Calculated properties

compound; system; method; remark; bond length N-H [Å]; shortest bond length N-C [Å]; longest bond length N-C [Å]; hydrogen-bond length from H to its acceptor (donated to O) [Å]; height above the adsorbate-free surface's top heavy atom [Å]
(101)-oriented α-cristobalite SiO2 with a single-silanol surface concentration of 4.9 × 10¹⁴ cm⁻²; "N atom (in C7H15N2, which has no bond to the surface; bonded to H and 2 C; donating an H bond to O; one of 2 alike) of reacted N,N'-dimethyl-2,4-pentanediimine (enamine) (turned into C7H15N2 (with H from the slab, with no bond to the surface)), coverage 0.61 per nm²"; r2SCAN+rVV10; other products may be lower; 1.05; 1.32; 1.45; 1.66; 1.4